Computed values

RPBE ΔSCF on r2SCAN+rVV10 geometries run on bare cubic TaN(100), distorted, Cl atom (bonded to Al, and to Ta of the surface) of intact adsorbed AlMe2Cl, coverage 0.65 per nm² (remark: its lab check passed, but had no case like this; the thin slab distorts; the surface is metastable, as it has a lower form; the slab is probably too thin, so it may be 0.4 eV off) finished: E_B(Cl 2p3/2) (E_F = 0, calibrated to one experimental line) = 200.22 eV
PBEsol ΔSCF on r2SCAN+rVV10 geometries run on bare Mo(110), Cl atom (in Cl2W; bonded to W, and to 3 Mo of the surface) of reacted WCl6 (split into Cl2W (on Mo) and 4 × Cl (on Mo)), coverage 0.89 per nm² (remark: its lab check passed, but had no case like this; other products may be lower) finished: E_B(Cl 2p3/2) (E_F = 0, calibrated to one experimental line) = 199.88 eV
r2SCAN ΔSCF on r2SCAN+rVV10 geometries run on Ir(111) slab with a p(2×2) array of O adatoms in threefold fcc positions (¼ monolayer), Cl atom (in Cl4Nb; bonded to Nb) of reacted NbCl5 (split into Cl4Nb (on Ir and O) and Cl (on Ir)), coverage 0.98 × 10¹⁴ cm⁻² (remark: its lab check passed, but had no case like this; other products may be lower) finished: E_B(Cl 2p3/2) (E_F = 0, calibrated to one experimental line) = 197.51 eV
PBEsol ΔSCF on r2SCAN+rVV10 geometries run on W(110)-(2×1) with 0.5 ML of O in threefold hollow sites, Cl atom (bonded to 3 W of the surface) of reacted MoO2Cl2 (split into ClMoO2 (on W) and Cl (on W)), coverage 0.88 × 10¹⁴ cm⁻² (remark: its lab check passed, but had no case like this; other products may be lower) finished: E_B(Cl 2p3/2) (E_F = 0, calibrated to one experimental line) = 199.27 eV